Simulation summary

Crystal & System & Functional & Remark & Result \\
\hline
polar orthorhombic Hf$_{0.5}$Zr$_{0.5}$O$_2$ (space group 29) with cation-site Ga at 12.5% and compensating O vacancies on 3.12% of the O sublattice & (111) film at +2% biaxial strain, one quasi-random Hf14Zr14Ga4O62 cell, single domain, axis 1 the long one and 3 along the polarization as counted from fluorite & r2SCAN+rVV10 & not checked against measurements; the polar phase is strongly distorted & piezoelectric constant e33 -1.53 C/m²; piezoelectric constant e31 -1.78 C/m²; piezoelectric constant e32 -1.69 C/m²; piezoelectric constant e15 -0.21 C/m²; piezoelectric constant e24 0.87 C/m² \\
Si-doped wurtzite GaN with Si on 12.5% of cation sites and charge-compensating vacancies on 4.17% of cation sites & stress-free, one quasi-random Ga40Si6N48 cell, single domain & DFT (PBEsol) & not checked against measurements & piezoelectric constant e33 0.80 C/m²; piezoelectric constant e31 -0.39 C/m²; piezoelectric constant e15 -0.29 C/m²; piezoelectric constant e31,f of a clamped film -0.58 C/m² \\
In,Nb-codoped polar orthorhombic ZrO$_2$ (Pca2₁) with 3.12% In and 3.12% Nb on the cation sites & stress-free, one quasi-random Zr30InNbO64 cell, single domain, axis 1 the long one and 3 along the polarization as counted from fluorite & DFT (PBEsol) & not checked against measurements & piezoelectric constant e33 -1.58 C/m²; piezoelectric constant e31 -1.80 C/m²; piezoelectric constant e32 -1.83 C/m²; piezoelectric constant e15 -0.28 C/m²; piezoelectric constant e24 0.78 C/m² \\
polar orthorhombic (Pca21) HfO2 with Er on 6.25% of the cation sites and compensating vacancies on 1.56% of the O sites & (001) film at +2% biaxial strain, one quasi-random Hf30Er2O63 cell, single domain, axis 1 the long one and 3 along the polarization as counted from fluorite & r2SCAN+rVV10 & not checked against measurements & piezoelectric constant e33 -1.95 C/m²; piezoelectric constant e31 -2.69 C/m²; piezoelectric constant e32 -1.71 C/m²; piezoelectric constant e15 -0.52 C/m²; piezoelectric constant e24 0.41 C/m² \\
polar Pca2₁ phase of HfO$_2$ with 75 cat.% Zr & stress-free, one quasi-random Zr24Hf8O64 cell, single domain, axis 1 the long one and 3 along the polarization as counted from fluorite & r2SCAN+rVV10 & not checked against measurements & piezoelectric constant e33 -1.59 C/m²; piezoelectric constant e31 -1.63 C/m²; piezoelectric constant e32 -1.77 C/m²; piezoelectric constant e15 -0.25 C/m²; piezoelectric constant e24 0.71 C/m² \\
wurtzite GaN with Ca on 12.5% of the cation sites and Ti on 12.5% of the cation sites & stress-free, one quasi-random Ga36Ca6Ti6N48 cell, single domain & DFT-LDA & not checked against measurements & piezoelectric constant e33 1.22 C/m²; piezoelectric constant e31 -0.41 C/m²; piezoelectric constant e15 -0.29 C/m²; piezoelectric constant e31,f of a clamped film -0.92 C/m² \\
polar orthorhombic ZrO$_2$ (space group 29) with cation-site Be at 3.12% and compensating O vacancies on 1.56% of the O sublattice & stress-free, one quasi-random Zr31BeO63 cell, single domain, axis 1 the long one and 3 along the polarization as counted from fluorite & DFT-LDA & not checked against measurements & piezoelectric constant e33 -2.90 C/m²; piezoelectric constant e31 -0.71 C/m²; piezoelectric constant e32 -2.36 C/m²; piezoelectric constant e15 0.30 C/m²; piezoelectric constant e24 0.89 C/m² \\
Lu-doped wurtzite GaN with Lu on 33.3% of cation sites & (0001) film at -3% biaxial strain, one quasi-random Ga32Lu16N48 cell, single domain & r2SCAN+rVV10 & not checked against measurements & piezoelectric constant e33 0.89 C/m²; piezoelectric constant e31 -0.63 C/m²; piezoelectric constant e15 -0.52 C/m²; piezoelectric constant e31,f of a clamped film -1.03 C/m² \\
polar o-phase HfO$_2$ with Ce replacing 6.25% of the cations plane by plane, in adjacent cation planes normal to its b axis & stress-free, Hf30Ce2O64 cell, single domain, axis 1 the long one and 3 along the polarization as counted from fluorite & DFT-LDA & not checked against measurements & piezoelectric constant e33 -1.66 C/m²; piezoelectric constant e31 -1.26 C/m²; piezoelectric constant e32 -1.40 C/m²; piezoelectric constant e15 -0.13 C/m²; piezoelectric constant e24 0.71 C/m² \\
wurtzite-type AlN doped with beryllium on 8.33% of the cation sites and oxygen on 8.33% of the anion sites & stress-free, one quasi-random Al44Be4N44O4 cell, single domain & DFT (PBEsol) & not checked against measurements & piezoelectric constant e33 1.71 C/m²; piezoelectric constant e31 -0.36 C/m²; piezoelectric constant e15 -0.25 C/m²; piezoelectric constant e31,f of a clamped film -0.83 C/m² \\
Sc,V-codoped polar orthorhombic ZrO$_2$ (Pca2₁) with 9.38% Sc and 9.38% V on the cation sites & stress-free, one quasi-random Zr26Sc3V3O64 cell, single domain, axis 1 the long one and 3 along the polarization as counted from fluorite & r2SCAN+rVV10 & not checked against measurements; functionals disagree widely & piezoelectric constant e33 -0.89 C/m² \\
Zn-doped wurtzite BeO with Zn on 4.17% of cation sites & stress-free, one quasi-random Be46Zn2O48 cell, single domain & HSE06 hybrid DFT & not checked against measurements & piezoelectric constant e33 0.30 C/m²; piezoelectric constant e31 -0.19 C/m²; piezoelectric constant e15 -0.06 C/m²; piezoelectric constant e31,f of a clamped film -0.25 C/m² \\
polar Pca2₁ phase of HfO$_2$ with 18.8 cat.% Ti & stress-free, one quasi-random Hf26Ti6O64 cell, single domain, axis 1 the long one and 3 along the polarization as counted from fluorite & r2SCAN meta-GGA & not checked against measurements; functionals disagree widely & piezoelectric constant e33 -2.94 C/m² \\
wurtzite Zn0.67Mg0.33O with Y on 8.33% of the cation sites and compensating vacancies on 4.17% of the cation sites & stress-free, one quasi-random Zn26Mg16Y4O48 cell, single domain & DFT (PBEsol) & not checked against measurements & piezoelectric constant e33 1.52 C/m²; piezoelectric constant e31 -0.76 C/m²; piezoelectric constant e15 -0.55 C/m²; piezoelectric constant e31,f of a clamped film -1.68 C/m² \\
Ca-Sn co-doped wurtzite AlN with 8.33% Ca and 8.33% Sn on the cation sites & stress-free, one quasi-random Al40Ca4Sn4N48 cell, single domain & r2SCAN+rVV10 & not checked against measurements & piezoelectric constant e33 1.51 C/m²; piezoelectric constant e31 -0.62 C/m²; piezoelectric constant e15 -0.39 C/m²; piezoelectric constant e31,f of a clamped film -1.15 C/m² \\
Hf$_{0.5}$Zr$_{0.5}$O$_2$ in the polar orthorhombic Pca2_1 structure with Gd replacing 12.5% and Ge replacing 6.25% of the cations, charge-balanced by vacancies on 3.12% of the O sites & stress-free, one quasi-random Hf13Zr13Gd4Ge2O62 cell, single domain, axis 1 the long one and 3 along the polarization as counted from fluorite & r2SCAN+rVV10 & not checked against measurements & piezoelectric constant e33 -0.65 C/m²; piezoelectric constant e31 -0.11 C/m²; piezoelectric constant e32 -0.69 C/m²; piezoelectric constant e15 0.30 C/m²; piezoelectric constant e24 0.97 C/m² \\
Zn-Zr co-doped wurtzite AlN with 16.7% Zn and 16.7% Zr on the cation sites & (0001) film at +2% biaxial strain, one quasi-random Al32Zn8Zr8N48 cell, single domain & DFT-LDA & not checked against measurements & piezoelectric constant e33 2.93 C/m²; piezoelectric constant e31 -0.64 C/m²; piezoelectric constant e15 -0.22 C/m²; piezoelectric constant e31,f of a clamped film -2.34 C/m² \\
Li-Sc co-doped wurtzite ZnO with 25% Li and 25% Sc on the cation sites & stress-free, one quasi-random Zn24Li12Sc12O48 cell, single domain & DFT (PBEsol) & not checked against measurements & piezoelectric constant e33 2.71 C/m²; piezoelectric constant e31 -0.53 C/m²; piezoelectric constant e15 -0.27 C/m²; piezoelectric constant e31,f of a clamped film -3.02 C/m² \\
Sc-doped wurtzite GaN with Sc on 50% of cation sites & (0001) film at -1% biaxial strain, one quasi-random Ga24Sc24N48 cell, single domain & r2SCAN+rVV10 & not checked against measurements & piezoelectric constant e33 2.25 C/m²; piezoelectric constant e31 -0.63 C/m²; piezoelectric constant e15 -0.24 C/m²; piezoelectric constant e31,f of a clamped film -2.35 C/m² \\
Ga-Gd co-doped wurtzite AlN with 12.5% Ga and 12.5% Gd on the cation sites & stress-free, one quasi-random Al36Ga6Gd6N48 cell, single domain & r2SCAN+rVV10 & not checked against measurements & piezoelectric constant e33 1.51 C/m²; piezoelectric constant e31 -0.61 C/m²; piezoelectric constant e15 -0.40 C/m²; piezoelectric constant e31,f of a clamped film -1.17 C/m² \\
Hf$_{0.5}$Zr$_{0.5}$O$_2$ in the polar orthorhombic Pca2_1 structure with Gd replacing 6.25% and Ga replacing 6.25% of the cations, charge-balanced by vacancies on 3.12% of the O sites & stress-free, one quasi-random Hf14Zr14Gd2Ga2O62 cell, single domain, axis 1 the long one and 3 along the polarization as counted from fluorite & DFT (PBEsol) & not checked against measurements & piezoelectric constant e33 -1.38 C/m²; piezoelectric constant e31 -0.84 C/m²; piezoelectric constant e32 -1.22 C/m²; piezoelectric constant e15 -0.01 C/m²; piezoelectric constant e24 0.69 C/m² \\
Pca2₁ HfO$_2$ with an uncompensated oxygen-vacancy concentration of 3.12% of the O sublattice & (001) film at 0% biaxial strain, Hf32O62 cell, single domain, axis 1 the long one and 3 along the polarization as counted from fluorite & r2SCAN meta-GGA & not checked against measurements & piezoelectric constant e33 -1.49 C/m²; piezoelectric constant e31 -1.62 C/m²; piezoelectric constant e32 -1.41 C/m²; piezoelectric constant e15 -0.24 C/m²; piezoelectric constant e24 0.64 C/m² \\
Al-doped wurtzite Zn$_{0.67}$Mg$_{0.33}$O with Al on 8.33% of cation sites and charge-compensating vacancies on 4.17% of cation sites & stress-free, one quasi-random Zn26Mg16Al4O48 cell, single domain & r2SCAN meta-GGA & not checked against measurements & piezoelectric constant e33 1.64 C/m²; piezoelectric constant e31 -0.60 C/m²; piezoelectric constant e15 -0.44 C/m²; piezoelectric constant e31,f of a clamped film -1.63 C/m² \\
Zn-Ti co-doped wurtzite GaN with 16.7% Zn and 16.7% Ti on the cation sites & (0001) film at 0% biaxial strain, one quasi-random Ga32Zn8Ti8N48 cell, single domain & DFT-LDA & not checked against measurements & piezoelectric constant e33 1.05 C/m²; piezoelectric constant e31 -0.46 C/m²; piezoelectric constant e15 -0.24 C/m²; piezoelectric constant e31,f of a clamped film -0.85 C/m² \\
Zn-Zr co-doped wurtzite AlN with 8.33% Zn and 8.33% Zr on the cation sites & (0001) film at -2% biaxial strain, one quasi-random Al40Zn4Zr4N48 cell, single domain & DFT (PBEsol) & not checked against measurements & piezoelectric constant e33 1.48 C/m²; piezoelectric constant e31 -0.81 C/m²; piezoelectric constant e15 -0.51 C/m²; piezoelectric constant e31,f of a clamped film -1.32 C/m² \\
polar orthorhombic (Pca21) Hf0.5Zr0.5O2 with Ti on 12.5% of the cation sites & stress-free, one quasi-random Hf14Zr14Ti4O64 cell, single domain, axis 1 the long one and 3 along the polarization as counted from fluorite & r2SCAN+rVV10 & not checked against measurements; functionals disagree widely & piezoelectric constant e33 -2.23 C/m² \\
polar orthorhombic Hf$_{0.5}$Zr$_{0.5}$O$_2$ (space group 29) with cation-site Sr at 9.38% and compensating O vacancies on 4.69% of the O sublattice & stress-free, one quasi-random Zr15Hf14Sr3O61 cell, single domain, axis 1 the long one and 3 along the polarization as counted from fluorite & r2SCAN meta-GGA & not checked against measurements & piezoelectric constant e33 -1.16 C/m²; piezoelectric constant e31 -0.83 C/m²; piezoelectric constant e32 -1.17 C/m²; piezoelectric constant e15 0.13 C/m²; piezoelectric constant e24 0.61 C/m² \\
wurtzite Al0.67Sc0.33N with B on 8.33% of the cation sites & (0001) film at -2% biaxial strain, one quasi-random Al28Sc16B4N48 cell, single domain & DFT-LDA & not checked against measurements & piezoelectric constant e33 1.58 C/m²; piezoelectric constant e31 -0.90 C/m²; piezoelectric constant e15 -0.39 C/m²; piezoelectric constant e31,f of a clamped film -1.90 C/m² \\
Sc-doped wurtzite GaN with Sc on 33.3% of cation sites & (0001) film at +2% biaxial strain, one quasi-random Ga32Sc16N48 cell, single domain & DFT (PBEsol) & not checked against measurements & piezoelectric constant e33 2.47 C/m²; piezoelectric constant e31 -0.45 C/m²; piezoelectric constant e15 -0.15 C/m²; piezoelectric constant e31,f of a clamped film -2.02 C/m² \\
Pca2₁ ZrO$_2$ with an uncompensated oxygen-vacancy concentration of 1.56% of the O sublattice & (001) film at 0% biaxial strain, Zr32O63 cell, single domain, axis 1 the long one and 3 along the polarization as counted from fluorite & r2SCAN+rVV10 & not checked against measurements & piezoelectric constant e33 -1.85 C/m²; piezoelectric constant e31 -1.58 C/m²; piezoelectric constant e32 -1.89 C/m²; piezoelectric constant e15 -0.24 C/m²; piezoelectric constant e24 0.72 C/m² \\
wurtzite Zn0.67Mg0.33O with Se on 2.08% of the anion sites & stress-free, one quasi-random Zn32Mg16O47Se cell, single domain & r2SCAN meta-GGA & not checked against measurements & piezoelectric constant e33 1.42 C/m²; piezoelectric constant e31 -0.61 C/m²; piezoelectric constant e15 -0.45 C/m²; piezoelectric constant e31,f of a clamped film -1.37 C/m² \\
polar orthorhombic (Pca21) Hf0.5Zr0.5O2 with Ge on 9.38% of the cation sites & stress-free, one quasi-random Zr15Hf14Ge3O64 cell, single domain, axis 1 the long one and 3 along the polarization as counted from fluorite & DFT-LDA & not checked against measurements & piezoelectric constant e33 -1.82 C/m²; piezoelectric constant e31 -1.84 C/m²; piezoelectric constant e32 -1.67 C/m²; piezoelectric constant e15 -0.30 C/m²; piezoelectric constant e24 1.09 C/m² \\